At the PBE level, orthorhombic ordered In0.2Ga0.8As [Imm2, #44] (-1% biaxial strain in the (001) plane) shows an average volume per atom of 24.6 Å³/atom.

According to PBEsol, HgZnS2 [P3m1] has an average volume per atom of 22.2 Å³/atom.

According to PBE0@PBE, rhombohedral LiBrF6 [R-3, #148] has a calculated band-gap energy of 5.77 eV.

At the PBE level, tetragonal CaMnPb2 [I-4m2, #119] (+2% biaxial strain in the (001) plane, other dimensions held) shows a net spin moment of 0.00 μB per atom.

According to r²SCAN, L21 CrFe2Al has a net spin moment of 1.10 μB per atom. Measurements on it find a saturation moment per atom of 0.417 μB (L2_1).

At the PBEsol level, orthorhombic LaSO [Cmce, #64] (-2.25% biaxial strain in the (001) plane) shows a calculated lowest direct band-gap energy E_dir of 1.951 eV.

According to PBEsol+D3(BJ), trigonal Cd2HgTe3 [P3m1, #156] has a G_H of 12.59 GPa, an E_VRH of 34.84 GPa, an elastic stiffness c11 of 72.54 GPa, an elastic stiffness c12 of 41.31 GPa and an elastic stiffness c13 of 37.52 GPa.

According to PBEsol, perovskite cesium cadmium fluoride has an electron band mass of 0.40 m_0.

At the PET-MAD-S 1.6 (machine-learned potential) level, monoclinic Ta4WTiC6 [C2/m, #12] (+1.2% biaxial strain in the (100) plane) shows an elastic strain energy of 3.898 meV per atom and a mean biaxial stress (tension positive) of 4.810 GPa.

According to r²SCAN, rhombohedral Si5C2Ge2Sn [R3m, #160] has an average volume per atom of 17.5 Å³/atom.

According to PBEsol, orthorhombic HfTi3C2N2 [Pmm2, #25] (-1.5% uniaxial strain along [010]) has a unit-cell parameter a of 3.082 Å, a b-axis lattice constant of 4.253 Å, a lattice constant c of 6.177 Å, a volumetric mass density of 7.673 g cm⁻³, a ⟨d_NN⟩ of 2.124 Å and a shortest center-to-vertex distance in the C coordination polyhedron of 2.118 Å.

According to PBEsol, InGa3O6 [Cm] has a shortest center-to-vertex distance in the In coordination polyhedron of 2.107 Å and a longest In–neighbour distance in the first coordination sphere of 2.196 Å.

According to revPBE, rhombohedral NaLiNb2O6 [R3, #146] (+1.6% biaxial strain in the (11-20) plane) (remark: doubtful) has a hole effective mass m_h* harmonically averaged over directions of 2.746 m_0.

According to PBEsol, hexagonal chromium disilicide (CrSi2) [P6_422, #181] has a formation energy of -0.47 eV atom⁻¹. In the lab, it shows a formation enthalpy of -24 kcal/mol (C40).

At the PBE level, tetragonal niobium mononitride (NbN) [I4_1md, #109] (-2.25% biaxial strain in the (001) plane) shows an elastic strain energy of 28.43 meV per atom and a mean biaxial stress (tension positive) of -18.92 GPa.

According to LDA, LuIn3 [Pm-3m] has a density of states within about 0.2 eV of the Fermi energy of 0.415 states/eV per atom.

According to PBEsol, WZ indium(III) arsenide has a formation energy of -0.19 eV atom⁻¹. Experimentally, InAs (F-43m) has a formation enthalpy of -57.74 kJ/mol (298 K).

According to PET-OMat-S (machine-learned potential), rhombohedral MnFe2PtNi12 [R-3m, #166] has an elastic stiffness c44 of 77.22 GPa.

According to PBEsol, Ru2FeNi [C2/m] has a unit-cell parameter a of 8.425 Å, a b-axis lattice constant of 2.592 Å, a lattice constant c of 4.520 Å, a volumetric mass density of 10.83 g cm⁻³, a ⟨d_NN⟩ of 2.542 Å and a conventional unit cell angle β of 100.2 deg.

According to r²SCAN, trigonal SnZnSeTe [P3m1, #156] has an average volume per atom of 33.2 Å³/atom.

According to PBE+D3, In5P4As [R3m] (-1.5% biaxial strain in the (0001) plane) has an average volume per atom of 26.2 Å³/atom.

At the PBEsol level, tetragonal FeGa2Se4 [P-42m, #111] (remark: not the ground state) shows an average volume per atom of 23.3 Å³/atom.

According to r²SCAN, monoclinic silver antimony sulfide [C2/c, #15] (-1.5% uniaxial strain along [001]) has an elastic strain energy of 0.622 meV per atom and an applied uniaxial stress (σ > 0 for tension) of -0.545 GPa.

At the PBE level, tetragonal LiLaRu2O6 [P4/mmm, #123] (at 5 GPa) (remark: doubtful) shows a net spin moment of 0.10 μB per atom.

At the PBE level, Pb2SeTe [P2/m] (P2/m order) shows a formation energy of -0.48 eV atom⁻¹.

At the PBE level, tetragonal InGaO3 [I4/mcm, #140] (at 9 GPa) shows a unit-cell parameter a of 5.385 Å, a lattice constant c of 7.344 Å, a volumetric mass density of 7.253 g cm⁻³, a ⟨d_NN⟩ of 1.984 Å, a shortest center-to-vertex distance in the O coordination polyhedron of 1.836 Å and a longest O–neighbour distance in the first coordination sphere of 2.231 Å.

At the PBE level, ZnTe [P63mc] shows a formation energy of -0.47 eV atom⁻¹. Measurements on ZnTe (cubic, F-43m) find a formation enthalpy of -120 kJ/mol.

According to PBEsol, EuZn3 [Fm-3m] has an average Fermi velocity of 2.619 10⁵ m/s and a maximum spin magnetic moment on a single atom of 6.441 Bohr magnetons.

At the optB88-vdW level, cubic YPb3 [Pm-3m, #221] shows a Poisson's ratio (Voigt–Reuss–Hill average) of 0.408.

At the PBE+D3(BJ) level, monoclinic VPtTe4 [P2/m, #10] (-3% biaxial strain in the (001) plane, other dimensions held) shows a density of states within about 0.2 eV of the Fermi energy of 0.522 states/eV per atom, a spin polarization near the Fermi level of 39.28 %, a maximum spin magnetic moment on a single atom of 1.556 Bohr magnetons and a mean biaxial stress (tension positive) of -4.419 GPa.

According to PBEsol, cubic lanthanum nitride (LaN) [Fm-3m, #225] (on the lattice of LaO) has a ⟨d_NN⟩ of 2.550 Å and a ⟨d⟩ from the N site to its 6 NNs of 2.550 Å.

At the PBE+D3 level, hexagonal Li3P [P63/mmc] (+3% biaxial strain in the (0001) plane, other dimensions held) shows an elastic strain energy of 9.836 meV per atom and a mean biaxial stress (tension positive) of 3.528 GPa.